Computed values

According to r2SCAN+rVV10, the etch step (*Ge)2(*GeI)GeI + HF(g) → (*Ge)2GeIF + *GeHI (HF breaking the Ge-Ge dimer bond) on Ge(100)-(2×1), with one I on each dimer atom (1.28 nm² cell) (remark: not checked against measurements) has an adsorption energy before reaction (negative if bound) of -0.24 eV, a reaction energy (from the separated reactants to the product) of 0.75 eV and a reaction energy (from the separated reactants to the product, at the best site found) of 0.56 eV.
At the rev-vdW-DF2//r2SCAN+rVV10 level, the reaction O-H* + ZnMe2 → O-ZnMe* + CH4 (first ligand exchange) on hydroxylated m-HfO2(-111) with 2.3 terminal and 2.3 bridging OH per nm² (cell area 1.31 nm²) (remark: not checked against measurements; includes a rearrangement of the surface; the reference surface relaxed to a lower form) shows an adsorption energy before reaction (negative if bound) of -0.90 eV.